DFT results

C6N6O3 (P21/c); r²SCAN+D3(BJ) (remark: without LO-TO splitting); highest optical phonon frequency at Γ: 2332 cm-1
Ag4Al3Ca2Mg (P-4m2); DFT-HSE06 (remark: without LO-TO splitting); highest optical phonon frequency at Γ: 273 cm-1
BaNbSb2 (R-3m); DFT-PBEsol (remark: without LO-TO splitting); highest optical phonon frequency at Γ: 206 cm-1
HgPbSe4Zn2 (P3m1); MACE-MPA-0 (machine-learned potential) (remark: without LO-TO splitting); highest optical phonon frequency at Γ: 185 cm-1
Au3Cu2Sn (Cmmm); PET-OMAD-S (machine-learned potential) (remark: without LO-TO splitting); highest optical phonon frequency at Γ: 157 cm-1
NiRuGe2 (P21/m); DFT-PBEsol (remark: without LO-TO splitting); highest optical phonon frequency at Γ: 281 cm-1
AgF6PtTl (P312); PET-MAD-S 1.6 (machine-learned potential) (remark: without LO-TO splitting); highest optical phonon frequency at Γ: 571 cm-1
Cd5SeTe4 (I-4); DFT-PBEsol (remark: without LO-TO splitting); highest optical phonon frequency at Γ: 176 cm-1
CaPb3 (Pm-3m), -1% biaxial strain in the (001) plane; DFT-PBEsol (remark: without LO-TO splitting); highest optical phonon frequency at Γ: 157 cm-1
AsBOTa (P4/nmm); MACE-MPA-0 (machine-learned potential) (remark: doubtful: it relaxed to a cell whose proportions differ from the given one's by over 8%; without LO-TO splitting); highest optical phonon frequency at Γ: 654 cm-1
Mg3N3P (P63/mmc); DFT-PBEsol (remark: without LO-TO splitting); highest optical phonon frequency at Γ: 988 cm-1
GaNi2Ru (P4/mmm); DFT (LDA) (remark: without LO-TO splitting); highest optical phonon frequency at Γ: 285 cm-1
Ge2NbTa2 (P4/mbm); DFT-PBEsol (remark: without LO-TO splitting); highest optical phonon frequency at Γ: 290 cm-1
NaRuS3 (R-3); MACE-MPA-0 (machine-learned potential) (remark: without LO-TO splitting); highest optical phonon frequency at Γ: 337 cm-1
Bi4Sc5Te (Immm); PET-MAD-S 1.6 (machine-learned potential) (remark: without LO-TO splitting); highest optical phonon frequency at Γ: 186 cm-1
KNbS2 (P-6m2); DFT-PBEsol (remark: without LO-TO splitting); highest optical phonon frequency at Γ: 412 cm-1
AuBaP (P-6m2); PET-OMat-S (machine-learned potential) (remark: without LO-TO splitting); highest optical phonon frequency at Γ: 164 cm-1
Co7Cu5 (P3m1); MACE-MPA-0 (machine-learned potential) (remark: without LO-TO splitting); highest optical phonon frequency at Γ: 245 cm-1
Fe3O9Sr2Y (P-3m1); CHGNet 0.3.0 (machine-learned potential) (remark: without LO-TO splitting); highest optical phonon frequency at Γ: 503 cm-1
Na3SeTaTe3 (R3m); PET-OMat-S (machine-learned potential) (remark: without LO-TO splitting); highest optical phonon frequency at Γ: 273 cm-1
HfSc3Zn8 (P3m1); MACE-MPA-0 (machine-learned potential) (remark: without LO-TO splitting); highest optical phonon frequency at Γ: 216 cm-1
CuLi7 (Cmmm); PET-MAD-S 1.6 (machine-learned potential) (remark: without LO-TO splitting); highest optical phonon frequency at Γ: 348 cm-1
CRuTi2 (P63/mmc); DFT-HSE06 (remark: without LO-TO splitting); highest optical phonon frequency at Γ: 614 cm-1
PbSn4Te5 (I4/m); PET-OMat-S (machine-learned potential) (remark: without LO-TO splitting); highest optical phonon frequency at Γ: 100 cm-1
In2NaNi2 (C2/m); DFT-HSE06 (remark: without LO-TO splitting); highest optical phonon frequency at Γ: 254 cm-1
C14H10B2Cl4O4 (P-1); rVV10 (remark: without LO-TO splitting); highest optical phonon frequency at Γ: 3125 cm-1
Al2Cu2Pt3 (R3m); EAM (force field) (remark: doubtful: it relaxed to a cell whose proportions differ from the given one's by over 8%; without LO-TO splitting); highest optical phonon frequency at Γ: 282 cm-1
Co5Cu4Ni (P3m1); SevenNet-0 (machine-learned potential) (remark: without LO-TO splitting); highest optical phonon frequency at Γ: 268 cm-1
BGeLiO4 (I-4), +0.5% (110) biaxial strain; DFT-PBEsol (remark: without LO-TO splitting); highest optical phonon frequency at Γ: 921 cm-1
RuInS4 (P21/c); MACE-MPA-0 (machine-learned potential) (remark: without LO-TO splitting); highest optical phonon frequency at Γ: 359 cm-1
WPd8 (I4/mmm); GFN1-xTB (tight binding) (remark: without LO-TO splitting); highest optical phonon frequency at Γ: 187 cm-1
In2LaNaP2 (P-3m1); PET-OMAD-S (machine-learned potential) (remark: without LO-TO splitting); highest optical phonon frequency at Γ: 213 cm-1